crystal  space group  case  method  remark  work function Φ [eV]  expt.
LaPt<sub>2</sub>GeSi  P4/nmm, #129  (1 0 0)-oriented surface, thickness t = 8.7 Å  DFT (PBE)  -  4.01  -
CrB-type CaSi  Cmcm  (001) surface, 7.8 Å film  optB88-vdW  -  3.73  -
SrGa<sub>4</sub>  I4/mmm, #139  (1 0 0)-oriented surface, thickness t = 8.8 Å  rSCAN  -  3.95  -
HfTiS2Se2  -  Bi substituting for Hf in a sheet, 16.7% Bi  rev-vdW-DF2  -  5.91  -
hafnium monosilicide  P6<sub>3</sub>/mmc, #194  (11-20)-oriented surface, thickness t = 7.5 Å  DFT (PBE)  -  4.28  -
In3Sn  Cm  (010) surface, 11.0 Å film  DFT (PBE)  -  3.89  -
VSnS<sub>4</sub>  C2/m, #12  free-standing 2D crystal, 1-layer  DFT-LDA  -  6.13  -
Ti<sub>2</sub>GaSi  -  film with its surfaces parallel to the (010) planes, slab thickness of about 10 Å, surface indexed in the ordered cell  DFT (PBEsol)  doubtful: a missing or small moment may come from starting with too little spin, or none  4.32  -
VTaC<sub>2</sub>  P4/mmm, #123  (1 1 0)-oriented surface, thickness t = 4.4 Å  DFT (PBEsol)  -  3.69  -
LaRu<sub>2</sub>Si<sub>2</sub>  I4/mmm, #139  (1 0 0)-oriented surface, thickness t = 8.4 Å  r2SCAN meta-GGA  -  4.22  -
WMoSi<sub>4</sub>  -  film with its surfaces parallel to the (100) planes, ~8 Å thick ({001} of the parent tetragonal lattice), outermost Si replaced by Ge  WC  -  4.33  -
MgIn  -  (110) film, about 9 Å thick ({100} on the underlying cubic axes), with Cd for the outermost In  DFT (PBEsol)  -  3.96  -
TiTaAl4  Amm2  (010) surface, 3.9 Å film  DFT (PBE)  -  4.17  -
BiSb<sub>3</sub>Te<sub>6</sub>  -  neutral Va<sub>Sb</sub> center (site 3 of 3) in a sheet, calculated in a cell of 20 atoms  DFT (PBEsol)  doubtful  5.05  -
NbWSi<sub>4</sub>  P2<sub>1</sub>/m, #11  (0 1 0)-oriented surface, thickness t = 6.9 Å  DFT (PBE)  -  4.26  -
CaCoNiAs<sub>2</sub>  I-4m2, #119  (1 0 0)-oriented surface, thickness t = 8.0 Å  WC  doubtful  4.07  -
SnCuO<sub>2</sub>  P4mm, #99  free-standing 2D crystal, 2L  PBE+U  -  5.13  -
Janus PtSSe  P3m1, #156  free-standing 2D crystal, 3L  PBE+D3(BJ)  doubtful  5.60  -
Li2CuAlAs2  R3m  (11-20) surface, 6.2 Å film  DFT (PBEsol)  -  4.11  -
CoNiCu<sub>2</sub>  Pmmm, #47  (1 1 0)-oriented surface, thickness t = 8.1 Å  r2SCAN meta-GGA  -  4.90  -
rock-salt TiN  Fm-3m  (110) surface, 5.9 Å film  PW91  -  2.97  TiN (Fm-3m): work function = 4.7 eV
W<sub>2</sub>Re  -  film with its surfaces parallel to the (001) planes, ~13 Å thick ({110} of the parent cubic lattice), outermost W replaced by V  DFT-LDA  -  4.66  -
Mn<sub>2</sub>ZnAl  P4/mmm, #123  (1 1 0)-oriented surface, thickness t = 3.8 Å  DFT (PBEsol)  -  4.45  -
TiPtSe<sub>2</sub>Te<sub>2</sub>  Cm, #8  free-standing 2D crystal, 3L  DFT-LDA  doubtful  4.92  -